{"compound": "BaPt3Cu2", "space_group": "P6/mmm", "system": "Rb substituting for Ba, 1 in 6", "method": "PET-OMAD-S (machine-learned potential)", "ΔE_sub [eV]": 2.38}
{"compound": "Bi3SbTe6", "space_group": "P21/m", "method": "r2SCAN meta-GGA", "volume [Å³ per atom]": 37.1}
{"compound": "RhNi₃Cu₃", "space_group": "Cm, #8", "method": "GGA-PBEsol", "cell parameter a [Å]": 4.403, "b [Å]": 2.544, "c lattice constant [Å]": 14.38, "density ρ [g/cc]": 9.732, "⟨dNN⟩ [Å]": 2.485, "average distance from Rh to its 12 nearest neighbors [Å]": 2.570}
{"compound": "Ta4In", "space_group": "I4/m", "system": "(001) surface, 3.5 Å film", "method": "r2SCAN meta-GGA", "surface energy γ [J m⁻²]": 2.27}
{"compound": "ordered InAs₀.₂Sb₀.₈", "space_group": "I4̄, #82", "system": "(100) slab, film 5.1 angstroms in thickness", "method": "HISS+SOC", "theoretical minimum direct band gap [eV]": 0.912}
{"compound": "BaCaPt2Ga2", "space_group": "C2/m", "method": "GGA-PBEsol", "electronic density of states near the Fermi level (within about 0.4 eV) [states/eV per atom]": 0.575}
{"compound": "NiCu3", "space_group": "I4/mmm", "method": "HISS", "electronic density of states near the Fermi level (within about 0.2 eV) [states/eV per atom]": 0.230}
{"compound": "MnFe₃B₄", "space_group": "Pmm2, #25", "system": "neutral manganese on the iron site (site 2 of 3), 32-site supercell, all Δμ = 0 relative to the elemental phases", "method": "r2SCAN meta-GGA", "E_form [eV]": -0.54}
{"compound": "BaPdO3", "space_group": "P63mc", "system": "(10-10) surface, 19.6 Å film", "method": "r2SCAN+D3(BJ)", "ionisation energy [eV]": 3.98}
{"compound": "Ba₂CrNbO₆", "space_group": "Fm3̄m, #225", "method": "DD-r2SCANH", "remark": "not the ground state", "magnetic moment [μ_B/atom]": 0.30}
{"compound": "Ag2HgSeI2", "space_group": "Cmc21", "method": "HSE06 hybrid DFT", "mh* (harmonic average over directions) [m_e]": 2.321}
{"compound": "Zn5SSe3Te", "space_group": "R3m", "system": "As substituting for S, 1 in 4", "method": "DFT-LDA", "remark": "doubtful: it includes the strain energy of another functional's geometry", "ΔE_sub [eV]": 1.94}
{"compound": "Lu₂Te₃", "space_group": "Fddd, #70", "system": "(001) slab, film 6.3 angstroms in thickness", "method": "HSE06 hybrid DFT", "surface energy γ [J m⁻²]": 0.41}
{"compound": "Sn8Bi2As3P", "space_group": "Pm", "method": "GGA-PBEsol", "formation energy [eV atom⁻¹]": -0.03}
{"compound": "SrCaU2O8", "space_group": "P2/m", "method": "rMS-RPBEl", "volume [Å³ per atom]": 13.6}
{"compound": "CsNa₂Bi", "space_group": "Fm3̄m, #225", "system": "(110) slab, film 8.6 angstroms in thickness", "method": "DFT-LDA", "surface energy γ [J m⁻²]": 0.41}
{"compound": "BeAg₂I₄", "space_group": "I4̄2m, #121", "system": "(101) slab, film 16.7 angstroms in thickness", "method": "r2SCAN meta-GGA", "theoretical minimum direct band gap [eV]": 3.166}
{"compound": "ordered MgSe₀.₂₅Te₀.₇₅", "space_group": "R3m, #160", "system": "substitutional bismuth impurity at the selenium site, 1-in-4 replacement", "method": "r2SCAN meta-GGA", "total magnetization of the cell [Bohr magnetons]": 1, "maximum local spin moment [Bohr magnetons]": 0.313}
{"compound": "CaPdBi", "space_group": "Pnma, #62", "method": "BEEF-vdW", "electronic density of states near the Fermi level (within about 0.4 eV) [states/eV per atom]": 0.469}
{"compound": "Zr₂ZnAl", "space_group": "I4/mmm, #139", "system": "(100) slab, film 6.4 angstroms in thickness", "method": "DFT-LDA", "electronic density of states near the Fermi level (within about 0.2 eV) [states/eV per atom]": 1.061}
{"compound": "Ca₂Pb", "space_group": "Pnma, #62", "method": "HSEsol", "theoretical energy band gap [eV]": 0.00, "experimental value": "band gap = 0.46 eV (PbCl2 type)"}
{"compound": "MnCo₅", "space_group": "P4/mmm, #123", "system": "(110) slab, film 6.9 angstroms in thickness", "method": "r2SCAN meta-GGA", "work function φ [eV]": 4.25}
{"compound": "Nb₂AlC MAX phase", "system": "substitutional chromium impurity at the aluminum site, 1-in-8 replacement", "method": "r2SCAN meta-GGA", "remark": "doubtful", "ΔE_sub [eV]": 1.76}
{"compound": "LaIrAuAl₅", "space_group": "Imm2, #44", "system": "(010) slab, film 11.0 angstroms in thickness", "method": "BLYP", "work function φ [eV]": 3.27}
{"compound": "In3GaAl4Sb3As5", "space_group": "Pm", "method": "HSE06 hybrid DFT", "density ρ [g/cc]": 4.818, "⟨dNN⟩ [Å]": 2.537, "cell parameter a [Å]": 7.365, "b [Å]": 4.256, "c lattice constant [Å]": 14.09, "β (conventional cell) [degrees]": 99.88}
{"compound": "Ba₅Sr₂Au₂", "space_group": "P3̄m1, #164", "system": "(112̄0) slab, film 6.7 angstroms in thickness", "method": "GGA-PBEsol", "surface energy γ [J m⁻²]": 0.44}
{"compound": "Ni₂AuIn", "space_group": "I4̄m2, #119", "system": "(100) slab, film 7.6 angstroms in thickness", "method": "MACE-MPA-0 (machine-learned potential)", "surface energy γ [J m⁻²]": 1.35}
{"compound": "CoCu₂Al₂", "space_group": "I4mm, #107", "method": "HISS", "electronic density of states near the Fermi level (within about 0.2 eV) [states/eV per atom]": 0.233, "spin polarization ratio near the Fermi energy [%]": -29.43, "maximum local spin moment [Bohr magnetons]": 1.766}
{"compound": "AgSnBi", "space_group": "I4mm", "system": "(100) surface, 6.7 Å film", "method": "DFT-LDA", "remark": "doubtful", "electronic density of states near the Fermi level (within about 0.2 eV) [states/eV per atom]": 0.476}
{"compound": "Sn5STe4", "space_group": "R-3m", "method": "DFT-LDA", "remark": "doubtful: it includes the strain energy of another functional's geometry", "formation energy [eV atom⁻¹]": -0.28}
{"compound": "SrHg₂In₂", "space_group": "I4/mmm, #139", "system": "(100) slab, film 4.6 angstroms in thickness", "method": "r2SCAN meta-GGA", "remark": "doubtful", "electronic density of states near the Fermi level (within about 0.2 eV) [states/eV per atom]": 0.694}
{"compound": "Co₃Pt₄Ni₂", "system": "(100) thin film, around 8 Å in thickness, indices relative to the ordered structure's axes, outermost Pt exchanged for Al", "method": "r2SCAN meta-GGA", "work function φ [eV]": 4.26}